Computed values

LAK on r²SCAN geometries gives Si3Ge (P-4m2) with Sb on 0.694% of the Si sites (2.5×10²⁰ cm⁻³) (ordered alloy, periodic array of neutral dopants, site beside 2 Si and 2 Ge, at the undoped r2SCAN lattice, site symmetry mm2, no spin-orbit coupling) (remark: not checked against measurements; another form is close in energy, and other methods may prefer it) a Fermi level above the conduction band edge (undoped host with as many electrons in rigid bands) of 0.226 eV and a density of states at the Fermi level (undoped host with as many electrons in rigid bands) of 2.7e+21 per eV per cm³. PW6B95-D3(BJ)//ωB97X-D3(BJ) predicts that the gas-phase Nb(CH3)3Cl2···BH3 adduct formed prior to ligand exchange to NbH(CH3)3Cl and BH2Cl (S = 0) (remark: not checked against measurements) has an enthalpy at 298 K relative to the separated reactants of -146.0 kJ/mol. PBEsol + dilute-defect thermodynamics predicts that a native Al interstitial (Al_{i}) in Al3Hf [I4/mmm] (Al-Al split interstitial at an Al site, axis close to ⟨001⟩, Al3Ti-type (D0_22) structure) (remark: not checked against measurements) has an effective (Arrhenius) formation energy at 300 °C (stoichiometric crystal) of 1.07 eV, an effective (Arrhenius) formation energy at 300 °C (0.2 at.% excess Al) of 0.58 eV and an effective (Arrhenius) formation energy at 300 °C (0.2 at.% excess Hf) of 1.33 eV. r2SCAN meta-GGA gives substitutional Mn on the Zr site (MnZr) in baddeleyite (O2Zr) a local moment on the Mn atom (charge +1, in its PAW sphere) of 2.86 μB, a local moment on the Mn atom (charge 0, in its PAW sphere) of 2.93 μB, a local moment on the Mn atom (charge -1, in its PAW sphere) of 3.74 μB and a local moment on the Mn atom (charge -2, in its PAW sphere) of 4.51 μB.